lead monoselenide (space group Cmcm) | GLLB-SC | electron effective mass: 0.16 electron masses; vs observed: PbSe (Fm-3m): electron mass 0.07 m_e (300 K)
NaGdSSe (space group R3m) | SevenNet-0 (machine-learned potential) | bulk modulus: 38 GPa
Ti2NbMoAl12 (space group Pmmm), neutral Mo-on-Al antisite (site 6 of 6), 32-atom cell | DFT (PBEsol) | density of states within about 0.4 eV of the Fermi level: 0.383 states/eV per atom
PtTe (space group R-3m), neutral Te interstitial, 28-atom cell, Te-rich | DFT (PBEsol) | formation energy: 1.3 eV
In2Al3As2P3 (space group Cm) | PBE+D3 | hole mass (harmonic mean over directions): 0.383 m_e
Ga2Al2N3As (space group P3m1), neutral Al on the As site, 32-atom supercell, referenced to the pure elements | DFT (PBE) (remark: doubtful) | formation energy: -0.3 eV
potassium sodium iodide (KNaI2) (space group R-3m), (11-20) surface plane, 9.4 Å thick film | PBE+D4 | electron affinity: 2.1 eV
lutetium scandium nitride (LuSc2N3) (space group P-3m1) | DFT (PBE) | density of states within about 0.4 eV of the Fermi level: 0.043 states/eV per atom
CsCl-type rhodium aluminide, (110) surface plane, 10.6 Å thick film | DFT (LDA) | density of states within about 0.2 eV of the Fermi level: 0.375 states/eV per atom
PbCdSeTe (space group R3m), (11-20) surface plane, 4.3 Å thick film | HSEsol | computed smallest direct gap: 2.647 eV
Sn2S3Se (space group Cm) | MACE-MPA-0+D3(BJ) (machine-learned potential) | volume: 23 Å³ per atom
MnFe6 (space group C2/m), (001) surface, 7.2 Å film | MACE-MPA-0 (machine-learned potential) | surface energy: 2.8 J/m²